Simulation summary

- LiCuClBr (space group P3m1), (11-20) surface, 7.8 Å film: PET-MAD-S 1.6 (machine-learned potential) E<sub>surf</sub> 0.12 J m⁻²
- vanadium tin oxide VSnO<sub>4</sub> (space group Cmmm), (100) surface plane, film thickness 6.5 Å: PW91 (remark: doubtful: it includes the strain energy of another functional's geometry) E<sub>surf</sub> 0.63 J m⁻²
- In3P2Sb (space group I-4m2), (100) surface, 6.5 Å film: GGA-PBE (remark: doubtful: it includes the strain energy of another functional's geometry) E<sub>surf</sub> 0.49 J m⁻²
- L10 NiFe (space group P4/mmm), (110) surface, 14.0 Å film: GGA-PBEsol E<sub>surf</sub> 2.76 J m⁻²
- beta-silicon nitride (0001) (space group P6<sub>3</sub>/m), film thickness 7.3 Å: PBEsol+D3 (remark: doubtful: it includes the strain energy of another functional's geometry) E<sub>surf</sub> 3.20 J m⁻² [measured: Si3N4 (phase not stated): mean surface energy 1.8 J/m² (clean powder)]
- Sr-Pd-Pb compound Sr<sub>4</sub>PdPb (space group Pmn2<sub>1</sub>), (100) surface plane, film thickness 8.0 Å: r²SCAN (remark: doubtful: it includes the strain energy of another functional's geometry) E<sub>surf</sub> 0.45 J m⁻²
- tantalum molybdenum nitride TaMoN (space group P4/nmm), (100) surface plane, film thickness 4.6 Å: DFT-LDA (remark: doubtful: it includes the strain energy of another functional's geometry) E<sub>surf</sub> 3.69 J m⁻²
- ruthenium manganese oxide RuMnO<sub>4</sub> (space group Cmmm), (010) surface plane, film thickness 12.8 Å: MACE-MPA-0 (machine-learned potential) E<sub>surf</sub> 0.32 J m⁻²
- indium gallium antimonide In<sub>3</sub>Ga<sub>2</sub>Sb<sub>5</sub> (space group C2), (100) surface plane, film thickness 20.1 Å: GGA-PBEsol E<sub>surf</sub> 0.63 J m⁻²
- InGaAs2 (space group Cm), (010) surface, 6.3 Å film: DFT-LDA (remark: doubtful: it includes the strain energy of another functional's geometry) E<sub>surf</sub> 0.72 J m⁻²
- sodium tetraselenophosphate (001) (space group P-42<sub>1</sub>c), film thickness 11.2 Å: MACE-MPA-0+D3(BJ) (machine-learned potential) E<sub>surf</sub> 0.46 J m⁻²
- L12 PdAu<sub>3</sub> (111) (space group Pm-3m), film thickness 9.5 Å: EAM (force field) E<sub>surf</sub> 1.05 J m⁻²
- Mn-Fe compound MnFe<sub>3</sub> (space group R-3m), (11-20) surface plane, film thickness 4.8 Å: PET-OMat-S (machine-learned potential) E<sub>surf</sub> 2.63 J m⁻²
- MnFePtNi (space group P4mm), (110) surface, 7.6 Å film: MACE-MPA-0 (machine-learned potential) E<sub>surf</sub> 1.93 J m⁻²
- Li<sub>3</sub>Cl<sub>2</sub>I (110) (space group I4/mmm), film thickness 13.7 Å: GGA-PBEsol E<sub>surf</sub> 0.04 J m⁻²
- CdPbSSe (11-20) (space group R3m), film thickness 8.2 Å: PET-OMAD-S (machine-learned potential) E<sub>surf</sub> 0.36 J m⁻²
- barium nickel phosphide BaNi<sub>2</sub>P<sub>2</sub> (space group I4/mmm), (101) surface plane, film thickness 7.5 Å: GGA-PBE E<sub>surf</sub> 0.73 J m⁻²
- Cs4RbF5 (space group C2/m), (010) surface, 4.3 Å film: PET-MAD-S 1.6 (machine-learned potential) E<sub>surf</sub> 0.27 J m⁻²
- barium cadmium phosphide BaCd<sub>2</sub>P<sub>2</sub> (space group P-3m1), (10-11) surface plane, film thickness 10.3 Å: LAK (remark: doubtful: it includes the strain energy of another functional's geometry) E<sub>surf</sub> 0.43 J m⁻²
- AlIn5N6 (space group P31m), (10-10) surface, 10.5 Å film: GGA-PBE E<sub>surf</sub> 1.31 J m⁻²
- W-Mo compound WMo (space group Imma), (001) surface plane, film thickness 18.0 Å: GGA-PBE E<sub>surf</sub> 3.02 J m⁻²
- beta-digallium triselenide (010) (space group Cc), film thickness 17.5 Å: optB86b-vdW (remark: doubtful: it includes the strain energy of another functional's geometry) E<sub>surf</sub> 0.52 J m⁻²
- hcp ruthenium metal (11-20), film thickness 8.2 Å: EAM (force field) E<sub>surf</sub> 3.16 J m⁻²
- lanthanum aluminum germanide (110) (space group I4<sub>1</sub>md), film thickness 7.6 Å: GGA-PBE (remark: doubtful: it includes the strain energy of another functional's geometry) E<sub>surf</sub> 0.96 J m⁻²